DFT results

| Crystal | System | Functional | Remark | Oxygen-17 quadrupolar coupling C_Q [MHz] | Electric field gradient asymmetry parameter |
|---|---|---|---|---|---|
| amorphous InGaZnO4 cooled from the melt at 3 K/ps | O atom (bonded to 2 In and 1 Zn at 1.94 to 2.08 Å), defect-free, quenched sample 2 | r2SCAN | such values missed their lab check; a learned potential made the glass | 5.05 | 0.59 |